Gd11ScAl20O48 in F222, (011) surface
functional: r²SCAN
γ_surf: 1.66 J m-2

Y16Rh15In in Fm-3m, (331) surface
functional: r²SCAN
γ_surf: 1.36 J m-2

Sr15Co8SnNb8O48 in C2, (100) surface, no spin
functional: r2SCAN+U
remark: may be polar
γ_surf: 1.65 J m-2

Sc2Pt9Sb in P4/mmm, (113) facet
functional: r2SCAN+rVV10
γ_surf: 2.01 J m-2

HfMnAs in Pnma, (112) facet
functional: r2SCAN+rVV10
γ_surf: 1.79 J m-2

La7YAl8O24 in Pm-3m, (211) facet
functional: r²SCAN
γ_surf: 2.07 J m-2

SrGd2O4 in Pnma, (001) facet
functional: r2SCAN+rVV10
γ_surf: 1.09 J m-2

post-perovskite CaSnO3, (130) facet
functional: r²SCAN
γ_surf: 1.07 J m-2

YPt2Sn in P63/mmc, (10-12) facet
functional: r2SCAN+rVV10
γ_surf: 1.56 J m-2

Lu2BiO2 in I4/mmm, (101) facet
functional: r²SCAN
γ_surf: 0.90 J m-2

LaMgAg in P-62m, (11-21) facet
functional: r²SCAN
γ_surf: 0.86 J m-2

Dy2Co2In in Cmmm, (061) facet
functional: r²SCAN
γ_surf: 1.28 J m-2

Y2CSe in P63/mmc, (10-10) surface
functional: r2SCAN+rVV10
γ_surf: 1.20 J m-2

Mg2HgCdSe4 in P-4m2, (118) facet
functional: r2SCAN+rVV10
γ_surf: 0.50 J m-2

HfNi3 in R-3m, (10-11) surface, no spin
functional: r2SCAN+rVV10
γ_surf: 2.88 J m-2

Cd11Ti(CN2)12 in C2/m, (22-1) facet
functional: r²SCAN
γ_surf: 0.51 J m-2